r2SCAN+U predicts that the (0001) surface of MgNi4O8 [R-3m] (remark: may be polar) has an E_surf of 1.34 J m⁻².
DFT (r2SCAN) predicts that rhombohedral ScHfCN [R3m, No. 160] has an incompressibility of 220 GPa.
r2SCAN+rVV10, against HSE06's band edges gives Au incorporated on the Al sublattice (AuAl) in tetragonal Al2BiP [I-42d, No. 122] an acceptor level above the VBM of 0.62 eV and a deepest defect transition level, from the nearer of the VBM and CBM of 0.62 eV.
DFT (r2SCAN) gives tetragonal MgZnSn2As4 [I-4, No. 82] a formation energy of -0.33 eV/atom.
r2SCANh gives rhombohedral Sc7In24GaS48 [R3, No. 146] a computed electronic band gap of 2.33 eV.
DFT (r2SCAN) predicts that pilsenite (Bi4Te3) has a density of 8.09 g/cc, an energy above the convex hull of competing phases of -4 meV atom⁻¹, a cohesion energy of 2.47 eV/atom and a DOS(EF) of 0.02 per eV per atom. Measurements on Bi4Te3 (R-3m) find a density of 8.45 g/cm³ (pilsenite).
DFT (r2SCAN) predicts that trigonal HfNb3Al2C2 [P3m1, No. 156] has a density of 7.42 g/cc, an energy above the convex hull of competing phases of 45 meV atom⁻¹, a cohesion energy of 6.65 eV/atom and a DOS(EF) of 0.37 per eV per atom.
r2SCAN+rVV10 predicts that orthorhombic BaLaCuS3 [Pnma, No. 62] has a density of 5.13 g/cc, an energy above the convex hull of competing phases of -56 meV atom⁻¹ and a cohesion energy of 5.31 eV/atom.
DFT (PBEsol) predicts that a Zn interstitial (Zn(i)) in monoclinic Pd5Si [C2/m, No. 12] has a change in total cell magnetisation on addition of one zinc atom of 0.00 μB.
r2SCAN+rVV10 predicts that trigonal Pt3Bi4Te2 [P31m, No. 157] has an incompressibility of 53 GPa.
DFT (r2SCAN) predicts that a (321) slab of cubic La3Te4 [I-43d, No. 220] has an E_surf of 0.53 J m⁻².
r2SCAN+rVV10 predicts that pyrite-type MgSe2 [Pa-3] has a smallest splitting between the lowest and next conduction bands near the conduction band minimum of 0.16 eV, a minimum directional electron effective mass of 0.77 m0, a largest principal value of the conduction-band effective mass tensor of 0.77 m0, a splitting between the spin-up and spin-down conduction band minima of 0.00 eV, an energy of the next band above the CBM at the same k-point, relative to the CBM of 0.30 eV and a minimum energy spacing between the highest and second-highest valence bands near the band edge of 0.00 eV.
DFT (r2SCAN) predicts that monazite-type SmPO4 has an elongation of the equilibrium morphology of 1.7, a flatness of the crystal's equilibrium form of 1, a surface area fraction of the dominant form on the equilibrium crystal shape of 49 %, a mean surface energy of the equilibrium morphology of 0.79 J m⁻², an energy of formation for a particle 5 nanometres in size of -3.190 eV/atom and a Wulff crystal sphericity of 0.859.
DFT (r2SCAN) gives orthorhombic GaAlN2 [Pmc21, No. 26] a density of 4.76 g/cc, an energy above the convex hull of competing phases of 3 meV atom⁻¹ and a cohesion energy of 5.14 eV/atom.
r2SCAN+rVV10 gives orthorhombic La3Pd2Cu3 [Cmcm, No. 63] a shear elastic modulus of 18 GPa and an E-modulus of 49 GPa.
r2SCAN+rVV10 predicts that the (211) surface of LaCu [Pnma] has an E_surf of 1.17 J m⁻².
DFT (r2SCAN) gives the (0001) surface of Sm2Cd7 [P-3m1] (remark: on (0001), C next to Cd, O to Cd and Sm) an activation barrier Ea for dissociative adsorption of CO2(g) calculated with the r2SCAN functional of 0.683 eV, a r2SCAN activation energy for dissociation of adsorbed CO2 of 0.76 eV, a transition-state energy ETS for dissociative adsorption of CO2 (r²SCAN) of 0.68 eV and a DFT-r2SCAN energy of side-by-side CO2 dissociation products of 0.44 eV.
r2SCAN, at 300 K with vibrations predicts that ScHf2N3 [P-3m1] has a r2SCAN volume at room temperature including vibrational effects of 11.61 Å^3/atom.
r2SCAN+rVV10 gives BaS3 [P-421m] a formation energy of -1.32 eV/atom.
DFT (r2SCAN) predicts that WCo7 [P-6m2] has a net magnetic moment μ of 1.10 μB/atom.
r2SCAN+rVV10 predicts that β-FeSe [P4/nmm, No. 129] has a computed electronic band gap of 0.62 eV.
r2SCAN+rVV10 gives rhombohedral Sr3Al2O6 [R-3c, No. 167] a formation energy of -3.24 eV/atom. As measured, Sr3Al2O6 (Pa-3) has a formation enthalpy of -3544.7 kJ/mol, or -3.3398 eV/atom (298 K).
DFT (r2SCAN) gives a neutral Si vacancy in CeSiO4 [I41/amd] a change in net magnetic moment per vacancy of 2 μB.
DFT (r2SCAN) gives tetragonal Nb2OsB2 [P4/mnc, No. 128] a density of 11.05 g/cc, an energy above the convex hull of competing phases of 23 meV atom⁻¹, a cohesion energy of 7.31 eV/atom and a DOS(EF) of 0.45 per eV per atom.
DD-r2SCANH with spin-orbit coupling predicts that monoclinic Ba5SnMo4O18 [C2, No. 5] has a computed electronic band gap of 4.55 eV.
DFT (PBEsol) gives a (11-21) slab of C40 TiSi2 an E_surf of 1.94 J m⁻².
r2SCAN+rVV10 gives G-La2Si2O7 [P21/c, No. 14] a formation energy of -3.53 eV/atom.
DFT (r2SCAN) gives orthorhombic NaHf2N3 [Cmcm, No. 63] a formation energy of -1.56 eV/atom.
DFT (r2SCAN) gives rhombohedral Ti2Ta2In [R-3m, No. 166] a computed electronic band gap of 0.00 eV.
DFT (r2SCAN) predicts that a (112) slab of tetragonal LiLaCuGe2 [I-4m2, No. 119] (remark: on (112), N next to La and Li, H to Ge and La) has an activation barrier Ea for dissociative adsorption of NH3(g) calculated with the r2SCAN functional of 0.09 eV, a r2SCAN activation energy for dissociation of adsorbed NH3 of 0.95 eV and a transition-state energy ETS for dissociative adsorption of NH3 (r²SCAN) of 0.088 eV.
DFT (r2SCAN) gives a (211) slab of cubic Hf2RuOs [Fm-3m, No. 225] an E_surf of 2.91 J m⁻².
DFT (r2SCAN) gives tetragonal PtAl5 [I4/mcm, No. 140] a spin polarization of the current (negative for minority spin) of 0.00 %, a lowest plasma frequency ωp along any direction of 2.90 eV, a ħω_p (largest principal component) of 5.69 eV, a ρ0λ of 24.4 10⁻¹⁶ Ω m², a ρλ figure of merit along the optimum axis of 13.3 10⁻¹⁶ Ω m² and a ρλ along the worst axis of 42.0 10⁻¹⁶ Ω m².